Computed values

We ran ωB97X-D3(BJ) on the gas-phase adduct of WO(NH2)3F with NH3 preceding protonolysis to WO(NH2)4 and HF (singlet) and found that its length of the W–F bond that is cleaved in the reaction is 1.99 angstrom, its MBO of the W–F bond that breaks in the reaction is 0.75, its length of the H–N bond that is cleaved in the reaction is 1.01 angstrom, its MBO of the H–N bond that breaks in the reaction is 0.96, its tungsten–nitrogen distance for the bond that the reaction forms is 2.35 angstrom and its Mayer bond order (MBO) of the W–N bond created during the reaction is 0.37.
When the gas-phase ligand exchange WOF4 + SiH2I2 → WOF3I + SiH2FI is calculated with ωB97X-D3(BJ), the d(W-F) for the reacting bond of reactant 1 is 1.85 angstrom, the first-reactant Mayer bond order for the W–F bond that undergoes reaction is 1.02, the Hirshfeld partial charge on the W atom of the first reactant is 1.01 e, the Si–I interatomic distance for the bond undergoing reaction in the second reactant is 2.41 angstrom, the Mayer bond order of the reacting Si-I bond in the second reactant is 1.18 and the silicon partial charge in reactant 2 (Hirshfeld scheme) is 0.24 e.
We ran ωB97X-D3(BJ) on the metathesis reaction WH2(O)F2 + AlH3 → WH3(O)F + AlH2F in the gas phase and found that its d(W-F) for the reacting bond of reactant 1 is 1.87 angstrom, its first-reactant Mayer bond order for the W–F bond that undergoes reaction is 0.96, its Hirshfeld partial charge on the W atom of the first reactant is 0.80 e, its Al–H interatomic distance for the bond undergoing reaction in the second reactant is 1.59 angstrom, its Mayer bond order of the reacting Al-H bond in the second reactant is 0.95 and its aluminum partial charge in reactant 2 (Hirshfeld scheme) is 0.49 e.
When the product complex of the gas-phase ligand exchange WOF4 + Al(N(CH3)2)3 → WO(N(CH3)2)F3 + Al(N(CH3)2)2F (singlet) is calculated with ωB97X-D3(BJ), the length of the W–F bond that is cleaved in the reaction is 4.14 angstrom, the MBO of the W–F bond that breaks in the reaction is 0.00, the length of the Al–N bond that is cleaved in the reaction is 1.95 angstrom, the MBO of the Al–N bond that breaks in the reaction is 0.61, the tungsten–nitrogen distance for the bond that the reaction forms is 2.14 angstrom and the Mayer bond order (MBO) of the W–N bond created during the reaction is 0.70.
When the post-reaction complex of the gas-phase protolysis WOF4 + HBr → WOBrF3 + HF (singlet) is calculated with ωB97X-D3(BJ), the length of the W–F bond that is cleaved in the reaction is 2.50 angstrom, the MBO of the W–F bond that breaks in the reaction is 0.18, the length of the H–Br bond that is cleaved in the reaction is 2.61 angstrom, the MBO of the H–Br bond that breaks in the reaction is 0.03, the tungsten–bromine distance for the bond that the reaction forms is 2.47 angstrom and the Mayer bond order (MBO) of the W–Br bond created during the reaction is 0.98.
We ran ωB97X-D3(BJ) on the product complex of the gas-phase ligand exchange WH3F3 + AlH3 → WH4F2 + AlH2F (singlet) and found that its length of the W–F bond that is cleaved in the reaction is 3.93 angstrom, its MBO of the W–F bond that breaks in the reaction is 0.00, its length of the Al–H bond that is cleaved in the reaction is 2.60 angstrom, its MBO of the Al–H bond that breaks in the reaction is 0.03, its tungsten–hydrogen distance for the bond that the reaction forms is 1.69 angstrom and its Mayer bond order (MBO) of the W–H bond created during the reaction is 0.91.
We ran ωB97X-D3(BJ) on the gas-phase protolysis WF4I2 + HI → WF3I3 + HF and found that its d(W-F) for the reacting bond of reactant 1 is 1.84 angstrom, its first-reactant Mayer bond order for the W–F bond that undergoes reaction is 1.08, its Hirshfeld partial charge on the W atom of the first reactant is 0.73 e, its H–I interatomic distance for the bond undergoing reaction in the second reactant is 1.61 angstrom and its Mayer bond order of the reacting H-I bond in the second reactant is 0.99.
When the metathesis reaction WH2F4 + AlH3 → WH3F3 + AlH2F in the gas phase is calculated with ωB97X-D3(BJ), the d(W-F) for the reacting bond of reactant 1 is 1.86 angstrom, the first-reactant Mayer bond order for the W–F bond that undergoes reaction is 1.04, the Hirshfeld partial charge on the W atom of the first reactant is 0.83 e, the Al–H interatomic distance for the bond undergoing reaction in the second reactant is 1.59 angstrom, the Mayer bond order of the reacting Al-H bond in the second reactant is 0.95 and the aluminum partial charge in reactant 2 (Hirshfeld scheme) is 0.49 e.